DFT results

- P segregated at the Σ3 (112)[1-10] symmetric tilt grain boundary in fcc Cu, one solute atom per 0.63 nm²: r²SCAN (remark: only its sign was checked against measurements) Rice-Wang change in work of separation per solute atom, solute at its most stable site on either fracture surface (negative if embrittling) -1.01 eV, change in the Griffith work of interfacial separation due to the solute (most stable site on either fracture surface) -0.26 J/m2
- diamond (C), Cl_{C}, in its lowest form at each charge: DD-r2SCAN (remark: the spin is unsure) charge-state +1 relaxation volume, Fermi level pinned to the valence band edge 11.2 Å^3, ΔV_rel (q = +1, E_F = E_C) 12.1 Å^3, lowest (most negative or least positive) strain derivative of the formation energy among defect orientations, (001) biaxial tension, charge state +1, Fermi level at the valence band maximum -616 meV/%, largest (most positive) strain derivative of the formation energy among defect orientations, (001) biaxial tension, charge state +1, Fermi level at the valence band maximum -526 meV/%, minimum ∂E_form/∂ε over orientations, uniaxial tension along [110] with lateral relaxation, charge state +1, Fermi level at E_v -341 meV/%, max. dE_f/dε over orientations (uniaxial stress ∥ [110], tensile ε > 0, q = +1, E_F = E_VBM) -180 meV/%
- ceria (CeO2) [Fm-3m], interstitial W: G₀W₀@r2SCAN + r2SCAN relaxation energies (remark: a lower state may be missing; spin-orbit coupling matters here, and is left out; less sure for a partly filled d or f shell; r2SCAN misplaces the host's 4f levels; a charge may not be stable; the host's gap may be too narrow; not converged with the cell's size; not checked against measurements) (3+/2+) triple donor level above the valence band 1.83 eV
- gas-phase reaction Hf(OEt)4 + HF → HfF(OEt)3 + EtOH: transition-state theory on PBE0-D3(BJ) (remark: not checked against measurements; the reactants first form a complex; the barrier from the reactants' complex may be much higher) log10 of the rate per molecule in s⁻¹ at a co-reactant partial pressure of 100 Pa and 200 °C 6.1, log10 of the rate per molecule in s⁻¹ at a co-reactant partial pressure of 100 Pa and 300 °C 5.3, log10 of the rate per molecule in s⁻¹ at a co-reactant partial pressure of 100 Pa and 400 °C 4.7
- single Rh atom adsorbed on the pristine β-Si3N4(0001) surface: GGA-PBEsol (remark: the same calculation in r2SCAN+rVV10 missed its lab check on metal adatoms; the surface is metastable, as it has a lower form) adsorption energy relative to the free atom (negative = bound) -5.882 eV
- GaN, V_{N}-V_{Ga} complex, charge -1, spin 1/2, about C1 symmetry, nucleus: Ga with 4 N at 1.92 to 1.96 Å, 1.92 Å from the atom with the most spin, the lower in isotropic coupling's size of 2 such: HSE ⁶⁹Ga quadrupolar coupling constant C_Q 14.0 MHz, nuclear quadrupole coupling asymmetry η 0.23, Voronoi atomic spin population ρ -0.005 electrons, l = 0 projected spin population in the atom's PAW sphere -0.006 electrons, net p-electron spin within the atom's projector augmented-wave sphere -0.012 electrons, d-orbital spin population in the atom's PAW sphere 0.009 electrons
- hydroxylated monoclinic ZrO2(-111), with 4.5 bridging OH per nm², C atom (in C9H24N3Zr; bonded to 3 H and N; one of 3 alike) of the adsorbed product of the step O-H* + Zr(NEtMe)4 → O-Zr(NEtMe)3* + HNEtMe, coverage 0.75 per nm²: r2SCAN on r2SCAN+rVV10 geometries (remark: the product may have lower forms) ground-state q_Bader(C) 0.28 e, Bader charge on core-ionised C, counting the hole's positive charge -0.82 e, gain in QTAIM electron population of the adsorbate due to the core hole (exaggerates the charge transfer) 0.17, CLS_max − CLS_min for C 1s over like atoms (initial state) 0.11 eV
- aqueous cleavage of the Ti-N bond of Ti(NH2)3-NHTi(NH2)3 (a cluster model of a nitrogen-rich nitride of Ti) by F⁻, 3 further explicit waters, etchant at 1 mol/L, a path on which the metal first binds the new group: ωB97M-V/SMD//B3LYP-D4 (remark: this method missed its lab check; the change with temperature is unreliable; rough, as its top isn't a saddle; the metal has fewer neighbors than in many solids, so may react far more easily than its film; the metal may hold too few waters; ωB97M-V's barriers on metals are below measured ones; forms with a further bridge, which can be much lower, were left out) ΔG‡ at 80 °C (maximum rise in G from the reactants or any prior minimum) 38.5 kJ mol⁻¹, log10 of the pseudo-first-order Eyring rate constant per bond in s⁻¹ at 80 °C and 1 mol/L etchant 7.2
- Li3In2 [No. 166], r2SCAN structure: GGA-PBEsol average Fermi velocity 9.94 ×10⁵ m/s
- gaseous Ir(O)H2⁺, triplet, cation of: dihydridooxoiridium: B2GP-PLYP-D3(BJ)//ωB97X-D3(BJ) (remark: the singlet is spin-contaminated, so the true gap is probably about twice this) singlet–triplet splitting ΔE_ST (singlet minus triplet, no ZPE) 0.26 eV
- gaseous IrBr3, name: iridium tribromide: ωB97M-V//ωB97X-D3(BJ) (remark: a ground state's spin is unsure) weight of Ir-centered 5d orbitals in the relaxed anion's excess-electron orbital 68 %, weight of Br-centered 4p orbitals in the relaxed anion's excess-electron orbital 31 %, √⟨r²⟩ of the excess-electron orbital at the anion's equilibrium structure 1.8 Å
- CF3/NiAl(110) adsorption system with a bare substrate, coverage 1.08 per nm², reacted: split into CF2 (on Ni) and F (on Al), 1 C-F bond opened: vdW-DF2 (remark: the same calculation in r2SCAN+rVV10 missed its lab check; other products may be lower) reactive adsorption energy from the gas (negative if exothermic) -2.59 eV
- H_i in a-InGaZnO4, 168-atom sample no. 4: HISS + transition-state theory with r2SCAN prefactors (remark: a learned potential made the glass; the activation energy is too high, to judge by measurements) activation energy of the defect's diffusivity at charge +1, 100 to 400 °C 1.63 eV, log10 of the diffusion pre-exponential factor D_0 in cm²/s, charge state +1, 100 to 400 °C -0.3
- interfacial Mn in the Rh(111)/Ta-TaN(0001) coincidence interface (Ta-terminated TaN, WC structure type), substituting on the most open Rh site, one solute atom per 1.00 nm², matched at 16:13 surface cells, rotated by 13.9°, TaN strained by 1.5% and 1.5%: r²SCAN (remark: not checked against measurements; an idealized interface, with no sites tried inside the TaN) E_seg vs. substitutional solute in bulk Rh (E_seg < 0: segregation favored) 0.60 eV
- beta1-PdZn, r2SCAN structure: HSE resistivity–mean free path product for transport along a, constant-λ approximation 15.0 ×10⁻¹⁶ Ω m², ρ₀λ product along c (constant mean free path approximation) 7.26 ×10⁻¹⁶ Ω m², resistivity scaling figure of merit ρλ (constant-λ approximation, from orientation-averaged σ) 11.1 ×10⁻¹⁶ Ω m²
- the gas-phase reaction PtCp2 + H2O → PtCp(OH) + CpH: ωB97M(2)//PBE0-D3(BJ) (remark: not checked against measurements) reaction enthalpy at 298 K 123.2 kJ mol⁻¹